Computed values

Compound, System, Theory, Remark, Result
a-InZnO (In:Zn = 1:5), "Zn atom (bonded to 5 O; 3.23 Å from the defect) at interstitial H (charge +1; as a hydroxyl; nearest metals Zn at 2.4 Å, Zn at 2.4 Å, Zn at 2.4 Å, Zn at 2.5 Å and Zn at 2.5 Å)", LAK on r2SCAN geometries, such values missed their lab check; a learned potential made the glass, quadrupole coupling C_Q of ⁶⁷Zn 18.3 MHz
amorphous In-Ga-Zn-O (In:Ga:Zn = 2:1:3), "Zn atom (bonded to 4 O; 3.85 Å from the defect) at an O vacancy (charge +2; the missing O was bonded to 1 In, 1 Ga and 2 Zn; nearest metals Zn at 2.1 Å, Zn at 2.1 Å, In at 2.4 Å, Ga at 2.6 Å and In at 3.0 Å)", r2SCAN, such values missed their lab check; a learned potential made the glass, quadrupole coupling C_Q of ⁶⁷Zn 8.8 MHz; field-gradient asymmetry η 0.57
amorphous In-Ga-Zn-O (In:Ga:Zn = 1:1:4), "Zn atom (bonded to 5 O at 2.03 to 2.31 Å), undefected host, quenched structure no. 1", LAK on r2SCAN geometries, such values missed their lab check; a learned potential made the glass, quadrupole coupling C_Q of ⁶⁷Zn 28.0 MHz
amorphous phase of InGaZnO4 (3 K/ps quench), "Zn atom (bonded to 4 O at 1.93 to 2.05 Å), undefected host, quenched structure no. 3", LAK on r2SCAN geometries, such values missed their lab check; a learned potential made the glass, quadrupole coupling C_Q of ⁶⁷Zn 29.3 MHz
amorphous In-Ga-Zn-O (In:Ga:Zn = 1:2:1), "Zn atom (bonded to 4 O at 1.91 to 2.10 Å), undefected host, quenched structure no. 2", LAK on r2SCAN geometries, such values missed their lab check; a learned potential made the glass, quadrupole coupling C_Q of ⁶⁷Zn 20.2 MHz
a-InZnO (In:Zn = 1:3), "Zn atom (bonded to 4 O; to 5 O without the defect; 3.37 Å from the defect) at an O vacancy holding two H (charge 0; as two H on metals; the missing O was bonded to 3 In and 1 Zn; nearest metals In at 2.1 Å, Zn at 2.1 Å, In at 2.2 Å, In at 2.6 Å and Zn at 2.9 Å)", HSE06 on r2SCAN geometries, such values missed their lab check; a learned potential made the glass, quadrupole coupling C_Q of ⁶⁷Zn 18.5 MHz
amorphous In-Ga-Zn-O (In:Ga:Zn = 1:1:2), "Zn atom (bonded to 4 O at 1.89 to 2.02 Å), undefected host, quenched structure no. 1", r2SCAN, such values missed their lab check; a learned potential made the glass, quadrupole coupling C_Q of ⁶⁷Zn -15.3 MHz; field-gradient asymmetry η 0.78
amorphous In-Ga-Zn-O (In:Ga:Zn = 5:1:3), "Zn atom (with a share of the trapped electrons; neighbours O at 2.03, 2.03 and 2.07 Å; nearest metal In at 2.62 Å; 2.39 Å from the defect) at interstitial H (charge -1; as a hydroxyl; nearest metals Zn at 2.4 Å, In at 2.6 Å, Zn at 2.6 Å, In at 2.7 Å and Zn at 2.9 Å)", HSE06 on r2SCAN geometries, "such values missed their lab check; a learned potential made the glass; it may ionize in a larger cell; metals trap two of the electrons, and in HSE06 such forms are almost never as stable as charge +1; includes a lasting rearrangement of the glass", quadrupole coupling C_Q of ⁶⁷Zn 23.1 MHz; field-gradient asymmetry η 0.43
amorphous In-Ga-Zn-O (In:Ga:Zn = 3:1:2), "Zn atom (bonded to 5 O at 2.03 to 2.36 Å), undefected host, quenched structure no. 6", LAK on r2SCAN geometries, such values missed their lab check; a learned potential made the glass, quadrupole coupling C_Q of ⁶⁷Zn -11.9 MHz
a-GaZnO (Ga:Zn = 1:1), "Zn atom (bonded to 4 O; 3.48 Å from the defect) at interstitial H (charge -1; as H on metal; nearest metals Ga at 1.6 Å, Zn at 2.4 Å, Ga at 3.0 Å, Ga at 3.2 Å and Zn at 3.3 Å)", r2SCAN, such values missed their lab check; a learned potential made the glass; usually not the lowest form at this charge, quadrupole coupling C_Q of ⁶⁷Zn -14.2 MHz; field-gradient asymmetry η 0.85
amorphous In-Ga-Zn-O (In:Ga:Zn = 1:3:2), "Zn atom (bonded to 4 O; 3.50 Å from the defect) at an O vacancy (charge +2; the missing O was bonded to 1 In, 1 Ga and 1 Zn; nearest metals Zn at 2.4 Å, In at 2.9 Å, Ga at 3.2 Å, Ga at 3.3 Å and Ga at 3.4 Å)", r2SCAN, such values missed their lab check; a learned potential made the glass, quadrupole coupling C_Q of ⁶⁷Zn -17.3 MHz; field-gradient asymmetry η 0.71
a-GaZnO (Ga:Zn = 1:2), "Zn atom (bonded to 4 O; 3.95 Å from the defect) at an O vacancy holding one H (charge -1; as H on metal; the missing O was bonded to 1 Ga and 3 Zn; nearest metals Zn at 1.5 Å, Zn at 1.6 Å, Zn at 1.8 Å, Zn at 2.0 Å and Zn at 3.3 Å)", r2SCAN, "such values missed their lab check; a learned potential made the glass; metals trap two of the electrons, and in HSE06 such forms are almost never as stable as charge +1", quadrupole coupling C_Q of ⁶⁷Zn 23.1 MHz; field-gradient asymmetry η 0.48
amorphous In-Ga-Zn oxide (In:Ga:Zn = 2:2:1), "Zn atom (bonded to 4 O at 1.92 to 2.06 Å), defect-free, quenched sample 7", HSE06 on r2SCAN geometries, such values missed their lab check; a learned potential made the glass, quadrupole coupling C_Q of ⁶⁷Zn 16.4 MHz
amorphous In-Ga-Zn-O (In:Ga:Zn = 1:3:6), "Zn atom (bonded to 4 O at 1.92 to 2.11 Å), undefected host, quenched structure no. 1", LAK on r2SCAN geometries, such values missed their lab check; a learned potential made the glass, quadrupole coupling C_Q of ⁶⁷Zn 22.6 MHz
amorphous In-Ga-Zn oxide (In:Ga:Zn = 2:1:2), "Zn atom (bonded to 4 O; 3.69 Å from the defect) at an O vacancy (charge 0; the missing O was bonded to 1 In, 1 Ga and 1 Zn; nearest metals Ga at 1.5 Å, Zn at 1.6 Å, In at 2.2 Å, Zn at 3.3 Å and Zn at 3.4 Å)", HSE06 on r2SCAN geometries, such values missed their lab check; a learned potential made the glass, quadrupole coupling C_Q of ⁶⁷Zn 17.1 MHz
amorphous In-Ga-Zn-O (In:Ga:Zn = 5:1:6), "Zn atom (bonded to 4 O; to 5 O without the defect; 2.36 Å from the defect) at an O vacancy (charge +2; the missing O was bonded to 1 In and 3 Zn; nearest metals Zn at 2.0 Å, In at 2.3 Å, Zn at 2.4 Å, Zn at 2.5 Å and In at 3.6 Å)", LAK on r2SCAN geometries, such values missed their lab check; a learned potential made the glass, quadrupole coupling C_Q of ⁶⁷Zn 26.5 MHz